{"formula": "La3Rh4Ge4", "sg": "#71", "case": "(001) biaxial strain, ε = -3%", "xc": "PET-OMAD-S (machine-learned potential)", "volume [Å³/atom]": 19.3}
{"formula": "W3Pt", "sg": "#223", "case": "(001) biaxial strain, ε = +2%", "xc": "DFT-HSE06", "calculated band gap [eV]": 0.00}
{"formula": "ZrHg2Sb", "sg": "I-4m2", "xc": "r2SCAN+SOC", "density of states within about 0.2 eV of the Fermi level [states/eV per atom]": 0.523, "mean Fermi velocity [10⁵ m/s]": 4.315}
{"formula": "Cd3Zn2Se2Te3", "sg": "#160", "xc": "DFT-r2SCAN", "formation energy [eV/atom]": -0.63}
{"formula": "Pd5PbP", "sg": "P4/mmm", "xc": "DFT-r2SCAN", "bulk modulus [GPa]": 155}
{"formula": "Sc2SiSe", "sg": "#166", "case": "constrained to the Sc2SiS lattice", "xc": "SCAN+rVV10", "density of states within about 0.2 eV of the Fermi level [states/eV per atom]": 0.220, "mean Fermi velocity [10⁵ m/s]": 5.552}
{"formula": "Fe5RhNi2", "sg": "#139", "case": "constrained to the Fe5RhPt2 lattice", "xc": "DFT-r2SCAN", "net magnetic moment [μB/atom]": 2.14}
{"formula": "Te2SeSO8", "sg": "#8", "xc": "mBEEF", "mean electron effective mass [m_e]": 0.60}
{"formula": "KAlSeS", "sg": "#2", "case": "P-1 chemical order, 43% hetero-pairs", "xc": "TM", "mean electron effective mass [m_e]": 0.31}
{"formula": "C5H4N2O3S2", "sg": "#2", "case": "at 2 GPa", "xc": "rVV10", "remark": "doubtful: the cell isn't fully relaxed", "calculated band gap [eV]": 1.88}
{"formula": "Ag4HgGe2Te7", "sg": "#9", "xc": "MACE-MPA-0+D3(BJ) (machine-learned potential)", "remark": "without LO-TO splitting", "highest zone-center phonon frequency [cm-1]": 206}
{"formula": "C4H10Se", "sg": "#4", "xc": "DFT (LDA)", "mean electron effective mass [m_e]": 1.44}
{"formula": "InBN2", "sg": "#156", "xc": "r2SCAN+rVV10", "density [g/cm³]": 4.856, "mean distance to the nearest neighbour [Å]": 1.883, "lattice constant a [Å]": 2.698, "lattice constant c [Å]": 25.01, "mean distance from the In site to its 3 nearest neighbours [Å]": 2.207}
{"formula": "YCu2As2", "sg": "#164", "xc": "DFT-HSE06", "density of states within about 0.2 eV of the Fermi level [states/eV per atom]": 0.355}
{"formula": "Al3SbAs2", "sg": "#164", "xc": "DFT-PBEsol", "bulk modulus [GPa]": 79}
{"formula": "Mn2Fe3Pd2Ni3", "sg": "#123", "case": "constrained to the Mn2Fe3Co2Ni3 lattice", "xc": "DFT-PBEsol", "net magnetic moment [μB/atom]": 1.13}
{"formula": "Ta4Ru2CoCu", "sg": "#38", "xc": "DFT-PBEsol", "formation energy [eV/atom]": -0.12}
{"formula": "C8H26Al2N4", "sg": "#2", "case": "at 4.5 GPa", "xc": "HSE06+D3", "calculated band gap [eV]": 5.19}
{"formula": "KGaGeO4", "sg": "I-4", "xc": "DFT-PBEsol", "elastic constant C33 [GPa]": 47.56, "elastic constant C44 [GPa]": 19.85, "Poisson's ratio (Hill average)": 0.289, "longitudinal speed of sound in a polycrystal [km/s]": 4.546, "transverse speed of sound in a polycrystal [km/s]": 2.475, "elastic Debye temperature [K]": 326.7}
{"formula": "Pb2HfO4", "sg": "#139", "case": "at 15 GPa", "xc": "revPBE0", "calculated band gap [eV]": 3.40}
{"formula": "Co3Pt2PdNi2", "sg": "#47", "case": "+2.4% [001] uniaxial strain", "xc": "DFT-r2SCAN", "remark": "doubtful: two programs disagree under PBEsol", "extinction coefficient at 589 nm": 4.549}
{"formula": "CaZrPb2O6", "sg": "P4mm", "case": "on the lattice of CaTiPb2O6", "xc": "DFT-HSE06", "calculated smallest direct gap [eV]": 3.340}
{"formula": "CrMn2Co", "sg": "#225", "xc": "PET-OMat-S (machine-learned potential)", "volume [Å³/atom]": 12.0}
{"formula": "KInBr3", "sg": "#146", "xc": "DFT-r2SCAN", "formation energy [eV/atom]": -1.46}